Simulation summary

Q: What does derived from G0W0 from HSE06 give for K2PtF4 (P4/mmm)?
A: The one-shot GW bandgap correction ΔE_g on top of HSE06 is 2.36 eV.

Task: estimate the derived from G0W0 from HSE06 result for CsYHgO3 (Cmcm) (start: HSE06).
Answer: one-shot GW bandgap correction ΔE_g on top of HSE06 0.90 eV

Task: estimate the derived from G0W0 from HSE06 result for NaLiS (P4/nmm).
Answer: one-shot GW bandgap correction ΔE_g on top of HSE06 1.28 eV

Task: estimate the derived from G0W0 from HSE06 result for cotunnite-type CaH2.
Answer: one-shot GW bandgap correction ΔE_g on top of HSE06 1.34 eV

Task: estimate the derived from G0W0 from HSE06 result for Rb2PH2 (Cm) (start: HSE06).
Answer: one-shot GW bandgap correction ΔE_g on top of HSE06 1.14 eV

Q: What does derived from G0W0 from HSE06 give for Sr2OsH6 (Fm-3m)?
A: The one-shot GW bandgap correction ΔE_g on top of HSE06 is 0.83 eV.